Relaxed structures from a DFT study of these cases:
- H2 adsorbed on hydroxylated monoclinic ZrO2(-111), with 4.5 bridging OH per nm², carrying the product of Ru(C6H6)(chd) → Ru(C6H6)* + chd
- the reaction Ru(C6H6)* + H2 → RuH(C6H6·H)* on hydroxylated monoclinic ZrO2(-111), with 4.5 bridging OH per nm², carrying the product of Ru(C6H6)(chd) → Ru(C6H6)* + chd
- the reaction Ru(C6H6)* + H2 → Ru(H2)* + C6H6 (with the co-reactant's H-H bond parted) on hydroxylated monoclinic ZrO2(-111), with 4.5 bridging OH per nm², carrying the product of Ru(C6H6)(chd) → Ru(C6H6)* + chd

They can include metastable forms and reference structures, such as a clean host or a free molecule. Learned potentials proposed many of the starting structures, and made any amorphous part.

A slab (H14O78RuZr36), relaxed in r2SCAN+rVV10 with the first 45 atoms held:
129
Lattice="11.9703 0 0 -4.9808 11.1149 0 0 0 27.5" pbc="T T F"
H 0.136 2.003 6.001
H 6.455 5.707 6.001
H 0.808 9.414 6
H 7.439 2.71 6.131
H 1.79 6.416 6.131
H -3.862 10.115 6.135
O -0.314 2.757 6.399
O 6.005 6.461 6.4
O 0.357 10.167 6.4
O 7.946 3.331 6.665
O 2.297 7.037 6.664
O -3.355 10.739 6.665
O 10.665 0.424 7.316
O 5.014 4.129 7.315
O -0.636 7.834 7.316
O 4.15 0.677 7.63
O 8.146 0.699 7.563
Zr 9.684 2.355 7.648
O -1.501 4.382 7.631
O 2.496 4.404 7.561
Zr 4.033 6.059 7.648
O -3.154 8.109 7.562
O 4.819 8.087 7.63
Zr -1.617 9.764 7.648
Zr 3.741 2.632 8.046
Zr -1.91 6.337 8.046
Zr 4.411 10.042 8.046
Zr 6.226 0.108 8.101
Zr 0.575 3.813 8.1
Zr 6.894 7.518 8.101
O 1.75 2.014 8.175
O 8.07 5.719 8.178
O 2.42 9.424 8.178
Zr 0.501 0.4 8.405
Zr 6.821 4.106 8.405
Zr 1.17 7.811 8.405
O 5.89 2.14 8.743
O 0.24 5.845 8.743
O 6.559 9.55 8.743
O -0.659 2.231 9.026
O 5.661 5.936 9.027
O 0.01 9.641 9.027
O 8.57 3.07 9.241
O 2.919 6.775 9.241
O -2.731 10.48 9.24
O 3.799 3.031 9.968
O -1.858 6.718 9.993
O 4.48 10.442 9.99
O 6.684 0.192 10.31
O 1.025 3.899 10.299
O 7.359 7.605 10.33
O 0.243 0.31 10.542
O 6.565 4.026 10.544
O 0.911 7.731 10.549
Zr 5.567 2.027 10.834
Zr -0.097 5.742 10.843
Zr 6.229 9.445 10.859
O 4.247 0.457 11.009
O -1.407 4.166 11.019
O 4.916 7.883 10.998
Zr -0.274 2.327 11.129
Zr 6.043 6.046 11.184
Zr 0.388 9.754 11.191
Zr 8.613 3.559 11.274
Zr 2.97 7.277 11.253
Zr -2.671 10.957 11.268
O 4.098 5.44 11.436
O -1.563 9.126 11.431
O 9.759 1.738 11.452
Zr 2.766 3.874 11.546
Zr 8.428 0.168 11.58
Zr -2.882 7.56 11.604
O 1.784 1.87 11.866
O 8.1 5.568 11.914
O 2.466 9.308 11.87
O 7.304 1.989 12.079
O 1.654 5.706 12.087
O -3.999 9.406 12.13
O 4.488 2.864 12.383
O -1.124 6.564 12.454
O 5.222 10.32 12.465
O -0.171 2.874 13.151
O 6.117 6.609 13.193
O 0.447 10.213 13.209
O 3.364 7.392 13.381
O -2.301 11.077 13.425
O 8.99 3.638 13.458
O 8.15 0.107 13.701
O 2.45 3.776 13.656
O -3.207 7.444 13.715
Zr 1.589 1.769 14.019
O 6.528 3.888 14.049
Zr 2.195 9.197 14.016
Zr 7.838 5.476 14.072
O 0.932 7.572 14.17
O 0.247 0.232 14.26
Zr 7.742 2.11 14.343
Zr 4.548 3.322 14.297
Zr 2.136 5.824 14.301
Zr -3.557 9.502 14.336
Zr -1.055 6.968 14.391
Zr 5.25 10.748 14.407
O 5.747 1.424 14.606
Zr -1.204 3.578 14.674
O 4.177 5.257 14.798
Zr 4.985 7.308 14.767
O -1.489 8.909 14.826
O 6.483 8.959 14.827
O 0.232 5.209 14.864
Zr -0.682 10.907 14.898
O 9.777 1.678 15.037
O 3.326 1.833 15.145
O -2.287 5.4 15.118
O 4.005 9.227 15.103
O 0.45 2.588 15.742
O 6.68 6.279 15.744
O 1.069 9.798 15.719
O 2.985 6.909 16.001
O -2.686 10.569 16.032
O 7.679 3.228 16.24
H 0.983 3.207 16.251
H 1.459 10.433 16.345
H 6.542 5.567 16.38
H 2.526 7.657 16.402
H 1.863 0.204 16.456
H 7.367 0.811 16.578
Ru 6.081 1.711 16.588
H 8.383 2.955 16.84
H 4.962 0.553 16.934
